* OH-terminated β-Ga$_2$O$_3$(010) (5.8 terminal and 5.8 bridging groups per nm²) after exchange of 11.6 OH groups per nm² for bromine, 1.37 nm² cell: r2SCAN+rVV10 (remark: a rebuilt layer, which a real surface needn't reach; from a provisional projection) mean ICOHP per Br-Ga bond, added Br with 1 Ga neighbors -6.56 eV, mean ICOBI per Br–Ga bond, added Br with 1 Ga neighbours 0.96